- Er2Ni3Si5 [#72]: r²SCAN ε_2^inter(3 eV) 16, ε_2^inter(5 eV) 11
- CrRhPd6 [#123]: r²SCAN heat of formation -0.03 eV/atom
- Rb4SrPu3O12 [#229]: r2SCAN+U site-projected magnetic moment of Pu 1.93 μB
- NdNiSn [#62]: r²SCAN shear modulus G 35.0 GPa, Young's modulus (Y) 92.2 GPa, Poisson ratio (ν) 0.32, ρ_calc 8.21 g/cm3, incompressibility K 84.4 GPa, A_U 1.6
- NaCu2SbCl6 [#148]: r2SCAN+rVV10 electric field gradient V_zz at Cl -10.2 ×10²¹ V/m², EFG asymmetry parameter η at the Cl site 0.95, abs(C_Q) for Cl 20.1 MHz, position of the highest-frequency peak in the chlorine NQR spectrum 11.5 MHz
- Cu [Fm-3m]: r²SCAN heat of formation 0.00 eV/atom
- Ba2ZnRhO6 [#225]: r2SCAN with spin–orbit coupling magnetic anisotropy energy density 0.45 MJ/m³, magnetic anisotropy ΔE 0.37 meV per magnetic atom
- MgGaRhO4 [#91]: r2SCAN with spin–orbit coupling r2SCAN gap with SOC 2.13 eV
- Li2NiCoF6 [#146]: r2SCAN+U ab-plane hole mass 16 mₑ, hole mass parallel to the c-axis 14 mₑ
- Sc4C2ON [#119]: r²SCAN ħω_p 3.63 eV, rms Fermi velocity ⟨v_F²⟩^(1/2) 4.08 ×10⁵ m/s, ρ·λ 16.2 ×10⁻¹⁶ Ω m², ħω_p,min 2.98 eV, largest principal plasma frequency 3.92 eV, ρ_0λ along the best axis 14.7 ×10⁻¹⁶ Ω m²
- CaAl2B28 [P1]: r²SCAN average atomic basin volume of calcium from Bader analysis 11.3 Å^3, average atomic basin volume of aluminum from Bader analysis 4.2 Å^3, average atomic basin volume of boron from Bader analysis 8.1 Å^3
- Mg2Rh [#62]: r²SCAN reflectance at a wavelength of 450 nm 47 %, reflectance at a wavelength of 550 nm 53 %, reflectance at a wavelength of 633 nm 61 %, reflectance at a wavelength of 650 nm 62 %
- MnFeRuSi [F-43m]: r²SCAN heat of formation -0.35 eV/atom
- RbNa2NiO2 [I4/mmm]: r²SCAN splitting between the top valence band and the next same-spin band 0.50 eV
- Y2Co17C [#12]: r²SCAN Co–C nearest-neighbor distance 1.86 Å, closest Co–Co contact distance 2.29 Å, Y–C nearest-neighbor distance 2.45 Å
- InNb3(PO4)6 [R3]: r²SCAN effective mass of conduction electrons within the a–b plane 6.5 mₑ, electron m* (∥ c) 7.2 mₑ
- Sr2AuZn2 [#12]: r²SCAN bare conduction-electron plasma energy E_p 3.30 eV, minimum unscreened ħω_p over polarizations 2.45 eV, lowest bulk plasmon energy 8.99 eV, −Re(ε)/Im(ε) at a wavelength of 633 nm 1.2, solar absorptance of an opaque sample 30 %, luminous transmittance of a 10 nm thick film 45 %
- TiNiB3 [#63]: r2SCAN with spin–orbit coupling magnetic anisotropy energy density 0.16 MJ/m³, magnetic anisotropy ΔE 0.042 meV per magnetic atom, spin-only magnetisation 0.09 T
- ScRhPd2 [#123]: r²SCAN ħω_p 5.03 eV, rms Fermi velocity ⟨v_F²⟩^(1/2) 3.79 ×10⁵ m/s, ρ·λ 8.05 ×10⁻¹⁶ Ω m², ħω_p,min 4.81 eV, largest principal plasma frequency 5.43 eV, ρ_0λ along the best axis 6.58 ×10⁻¹⁶ Ω m²
- TlUOBr4 [C2/m]: r2SCAN+rVV10 average Tl Bader charge 0.71 e, average U Bader charge 2.53 e, average O Bader charge -1.09 e, average Br Bader charge -0.54 e
- Na2H2P2O7·6H2O [C2/c]: r2SCAN+rVV10 shifted to the HSE06 gap photon energy hν at the 1 per micron onset of direct absorption 7.75 eV, theoretical absorption onset relative to the band gap 0.44 eV, photon energy hν at the 10 per micron onset of direct absorption 8.90 eV, direct contribution to the absorption coefficient at 589 nm 0.00 per μm, η_max of an ideal 0.5 μm thick solar cell (direct transitions only) 0.0 %
- RbTl5Br6 [#12]: r2SCAN+rVV10 heat of formation -1.10 eV/atom
- Au2O2(SO4) [#7]: r2SCAN with spin–orbit coupling valence-band spin-splitting energy 0.00 meV, conduction-band spin splitting 6 meV
- C17H16N2O [#1]: HSE theoretical band gap 4.86 eV
- La2MgIr3Ge4 [#115]: r²SCAN C11 193 GPa, C12 86.7 GPa, C13 106 GPa, C33 193 GPa, C44 58.5 GPa, C66 28.3 GPa
- C17H18ClNO [P-1]: r2SCAN+rVV10 shifted to the HSE06 gap refractive index n at 33° from [010] (λ = 589 nm) 1.66, refractive index n for 589 nm light polarised at 25° to the c axis 1.70, n (λ = 589 nm, E at 50° to a) 1.96
- NaZr2F8 [C2/m]: r²SCAN Zr 4d projected DOS at the Fermi level (states/eV per Zr atom) 1.39, F 2p projected DOS at the Fermi level (states/eV per F atom) 0.040
- Ca3Pd2P3 [#63]: r²SCAN absorptive part ε_2 of the interband dielectric function averaged from 800 to 2500 nm 5.4
- BaVMoO6 [#5]: r2SCAN+U electric field gradient V_zz at Ba -5.30 ×10²¹ V/m², EFG asymmetry parameter η at the Ba site 0.69, abs(C_Q) for Ba 30.2 MHz, position of the highest-frequency peak in the barium NQR spectrum 16.3 MHz, electric field gradient V_zz at V 4.27 ×10²¹ V/m², EFG asymmetry parameter η at the V site 0.67
- MgIn3Sn4 [P4/mmm]: r²SCAN (remark: elastically unstable) C11 59.0 GPa, C12 41.8 GPa, C13 44.0 GPa, C33 44.8 GPa, C44 -1.1 GPa, C66 2.4 GPa
- Sr2Mg5Ga3 [#36]: r²SCAN average Sr Bader charge 1.25 e, average Mg Bader charge 1.17 e, average Ga Bader charge -2.78 e
- Nb3MoMn8 [#1]: r²SCAN (ρλ)_max (worst transport axis) 49.1 ×10⁻¹⁶ Ω m²